DFT results

At the HSE06 level, near-interfacial V_O in an amorphous Al$_2$O$_3$/SiO$_2$ bilayer, both layers amorphous (5.2 Å into the a-Al$_2$O$_3$ from interface 1) (remark: one site in one model; a metastable level; the glass itself may hold the carrier; includes a wider rearrangement of the stack; the carrier is trapped on other atoms nearby; a lower structure may be missing; this method missed its lab check) shows a transition level above valence band of amorphous Al2O3 (+2/+1) of 4.83 eV. At the HSE06 level, an As vacancy near the Al$_2$O$_3$/In-terminated InAs(001) interface (site 5.1 Å inside InAs from interface 1, where the upper (001) face of InAs, terminated by cations, meets Al$_2$O$_3$, with 4 In nearest neighbours) (remark: one site in one model; one charge is only metastable; the defect moves or rebonds away from this site; this method missed its lab check) shows a transition level above valence band of amorphous Al2O3 (-2/-3) of 3.41 eV and a transition level below conduction band of amorphous Al2O3 (-2/-3) of 2.02 eV. According to HSE06, H_i near the o-Hf$_{0.5}$Zr$_{0.5}$O$_2$(100)/a-Al$_2$O$_3$ interface (0.9 Å into the orthorhombic Hf0.5Zr0.5O2 from interface 2, bonded to 1 O at charge +1, bonded to 1 Al + 1 Hf + 1 Zr at charge -1) (remark: one site in one model; a metastable level; the H stays a proton, with its electrons on the stack's own atoms; this method missed its lab check) has a transition level above valence band of amorphous Al2O3 (0/-1) of 1.98 eV and a transition level below conduction band of amorphous Al2O3 (0/-1) of 3.46 eV.